DFT results

We ran r2SCAN meta-GGA on yttrium replacing barium (Y_{Ba}) in BaOsF6 (barium osmium fluoride) (R-3m) (1 in every 4 substituted) and found that its cell spin magnetic moment is 7 Bohr magnetons and its maximum atom-resolved spin moment is 1.152 Bohr magnetons.